r²SCAN gives Sn$_3$Sr$_9$N$_2$ in P$\bar{3}$m1, #164 a shear modulus of 24.1 GPa, a Young's modulus of 58.6 GPa, a Poisson ratio of 0.22, a density of 4.45 g/cm³, a hydrostatic bulk modulus of 34.5 GPa and a universal anisotropy index of 0.37.

r²SCAN predicts that Ac4Mg3Cd in P4/mmm has a mean Bader charge (Ac) of 0.80 e, a mean Bader charge (Mg) of -0.64 e and a mean Bader charge (Cd) of -1.28 e.

r²SCAN gives Ir$_2$Sr$_2$Si in C2/c, #15 an interband ε2 (0.5 eV) of 22, an interband ε2 (0.75 eV) of 28, an interband ε2 (1 eV) of 21, an interband ε2 (1.25 eV) of 18, an interband ε2 (1.5 eV) of 17 and an interband ε2 (2 eV) of 15.

r2SCAN+U gives CrMgSF$_5$ in P1, #1 a gap slope with pressure of 66.1 meV/GPa, a calculated gap slope with log volume of -0.50 eV, a calculated least direct gap slope with log volume of -0.53 eV, a log moment slope with log volume of 0.02 and a hydrostatic bulk modulus of 7.6 GPa.

r²SCAN gives zinc germanium nitride (ZnGeN$_2$) in P2$_1$/c, #14 an energy of formation of -0.26 eV per atom.

r²SCAN gives alpha-cesium perrhenate a mean Bader basin volume (Cs) of 36.2 Å³, a mean Bader basin volume (Re) of 12.6 Å³ and a mean Bader basin volume (O) of 19.7 Å³.

r²SCAN gives In$_3$Ti$_3$Hf$_2$ in Immm, #71 a states at the Fermi level per eV per atom of its element (Hf 5d) of 0.66, a states at the Fermi level per eV per atom of its element (Ti 3d) of 0.69, a states at the Fermi level per eV per atom of its element (In 5s) of 0.013 and a states at the Fermi level per eV per atom of its element (In 5p) of 0.13.

r2SCAN+rVV10 predicts that Gd(NO$_3$)$_3$·6H$_2$O in P$\bar{1}$, #2 has a net moment of 0.23 μB per atom.